First-principles data

formula, symmetry, system, functional, result, experiment
LaSeI, Pnma, temperature: 300, "Boltzmann equation in PET-MAD, on a structure that the potential relaxed and DFT didn't", "direction-averaged lattice thermal conductivity at 300 K from the phonon BTE with a machine-learning interatomic potential 1.23 W/(m K); maximum directional lattice thermal conductivity κ_lat at T = 300 K (BTE with MLIP force constants) 1.37 W/(m K); lowest directional lattice thermal conductivity at 300 K from the Boltzmann transport equation with a machine-learning interatomic potential 1.09 W/(m K); lattice thermal conductivity anisotropy ratio κ_max/κ_min at 300 K (BTE, machine-learned potential) 1.26; orientation-averaged phonon thermal conductivity at 300 K excluding phonon-isotope scattering (BTE with MLIP force constants) 1.24 W/(m K); mean frequency-normalised phonon linewidth at 300 K from MLIP-based Boltzmann transport 2.1 %", -
3R-GaSe, -, -, optB86b-vdW, magnetic moment per atom 0.00 μ_B/atom, -
CaLiP, Pnma, -, r²SCAN, ρ 2.27 g/cm³; formation energy ΔEcp relative to the most competing phases -80 meV per atom; E_coh 3.55 eV atom⁻¹, -
Cd2SiO4, Fd-3m, -, r²SCAN, ρ 6.41 g/cm³; formation energy ΔEcp relative to the most competing phases 121 meV per atom; E_coh 4.53 eV atom⁻¹, -
chalcopyrite ZnSiAs2, I-42d, -, r²SCAN+rVV10, frequency of the softest optical mode at the Brillouin-zone center 79 cm^-1; highest Γ-point phonon frequency including LO–TO splitting 412 cm^-1, -
TiLi5N3, Imm2, -, r²SCAN+D4, ρ 2.47 g/cm³; formation energy ΔEcp relative to the most competing phases -104 meV per atom, "TiLi5N3 (cubic, Ia-3): density = 2.42 g/cm³ (X-ray)"
Co2LiSe4, P-3m1, -, linear response in PBEsol, electron-phonon mass enhancement parameter λ 0.28, -
LaAcO2, P4/mmm, -, r²SCAN, mean atomic volume 18.2 Å³/atom, -